When Y$_6$NiBr$_{10}$(010) surface [P$\bar{1}$] (8.1 Å film) is calculated with HISS, the computed energy band gap is 1.3 eV. We ran HISS+SOC on the (010) surface of CsSnFBr2 [P21/m] (8.7 Å film) (remark: doubtful: the cells may differ in a second way, such as a distortion that only some of them made, so their differences needn't come from the stated change) and found that its computed energy band gap is 4.3 eV.